Simulation summary

Q: What does LAK on r2SCAN geometries give for an O atom (bonded to 2 In and 2 Ga at 1.85 to 2.21 Å) in a-In-Ga-O (cation ratio In:Ga = 1:2) (defect-free, quenched sample 5) (remark: such values missed their lab check; a learned potential made the glass)?
A: The oxygen-17 quadrupolar coupling C_Q is -1.87 MHz.

Task: estimate the transition-state theory on HSE06-D3(BJ)//r2SCAN+rVV10 with a ωB97M-V cluster correction result for the etch step (*Ge)2(*GeH)Ge(OH) + HBr(g) → (*Ge)2(*GeH)GeBr + H2O(g) (HBr replacing OH) on dimerized Ge(100)-(2×1) with one OH at the same end of every dimer in the row and one H at the opposite end (at the Ge that starts bonded to O at 1.80, Ge at 2.44, Ge at 2.45 and Ge at 2.52 Å, whose 1.80 Å bond breaks, 1.28 nm² cell) (remark: r2SCAN+rVV10 missed its lab check on barriers; a higher saddle may lie on the way; a proton is already shared or passed in the adsorbed state; the saddle covers only a later part of the step).
Answer: common logarithm of the rate coefficient in s⁻¹ for crossing the barrier from the adsorbed state at 25 °C 8.2, common logarithm of the rate coefficient in s⁻¹ for crossing the barrier from the adsorbed state at 250 °C 10.2 and common logarithm of the rate coefficient in s⁻¹ for crossing the barrier from the adsorbed state at 600 °C 11.3

Task: estimate the G0W0@ωB97X-D3(BJ)//ωB97X-D3(BJ) result for gaseous GeMe3(O2CH) (name: (formato)trimethylgermane).
Answer: vertical ionization energy from occupied level 1 (counted from the HOMO, degenerate levels as one) 10.7 eV, vertical ionization energy from occupied level 2 (counted from the HOMO, degenerate levels as one) 10.8 eV, vertical ionization energy from occupied level 3 (counted from the HOMO, degenerate levels as one) 11.0 eV, vertical ionization energy from occupied level 4 (counted from the HOMO, degenerate levels as one) 11.8 eV, vertical ionization energy from occupied level 5 (counted from the HOMO, degenerate levels as one) 12.2 eV and vertical ionization energy from occupied level 6 (counted from the HOMO, degenerate levels as one) 14.1 eV

Q: What does r2SCAN ΔSCF on r2SCAN+rVV10 geometries give for an N atom (in C4H12HfN2; bonded to 2 C and Hf) of the adsorbed product of the step Hf(NMe2)3* → Hf(NMe2)2* + NMe2* (earlier: Hf(NMe2)4 dissociates at its bond to NMe2) on bare monoclinic HfO2(-111) (coverage 0.76 per nm²) (remark: its lab check passed, but had no case like this; the product may have lower forms)?
A: The binding energy E_b of the nitrogen 1s level with respect to the vacuum level of the surface without adsorbates (calibrated to one measured line) is 402.75 eV.

Task: estimate the PBEsol on rescaled r2SCAN geometries result for (110) cleavage of TiO2 [#141] (anatase structure, cut between atomic planes 1.34 Å apart, with Ti and O outermost on both sides) (remark: not checked against measurements).
Answer: ideal work of separation W_sep to create two unrelaxed surfaces 4.46 J m-2 and rigid-block cohesive strength estimated at the separation of maximum traction in r2SCAN 32.0 GPa

Task: estimate the DLPNO-CCSD(T)/CBS//B3LYP-D4 plus ωB97M-V/SMD solvation result for Si–O bond scission in Si(OH)F2-OSiH3, a molecular model of SiO2, via acidic hydrolysis with H3O⁺ in water (no further explicit waters, etchant at 1 mol/L, associative path) (remark: this method missed its lab check; the change with temperature is unreliable; with so few waters the barrier may be far off).
Answer: base-10 logarithm of the per-bond Eyring rate in s⁻¹ at 80 °C and an etchant concentration of 1 mol L⁻¹ -2.9 and base-10 logarithm of the per-bond Eyring rate in s⁻¹ at 160 °C and an etchant concentration of 1 mol L⁻¹ -1.1

Q: What does HSE06 give for Na(C) in diamond (C) (net spin 0 μB at charge +1 and 1 μB at charge 0, in a metastable form at charge 0) (remark: the spin is unsure; may be a broken-symmetry spin state)?
A: The configuration coordinate displacement ΔQ for the +1/0 transition is 1.10 amu^½ Å and the maximum displacement of any atom between the q = +1 and q = 0 geometries is 0.19 Å.

Task: estimate the r2SCAN+rVV10//rev-vdW-DF2 result for H2O* → OH* + H* on Mo(110) precovered with 8.9 Cl/nm² (1.12 nm² cell) (remark: the same calculation in rev-vdW-DF2 missed its lab check on clean surfaces' barriers; the barrier may be too high, as the path starts above the reactants' lowest state; the layer rearranges into a higher form than its reference, and a lower one may exist; it binds differently on the clean surface).
Answer: difference in gas-referenced transition-state energy between the covered and clean surfaces (covered − clean) 1.14 eV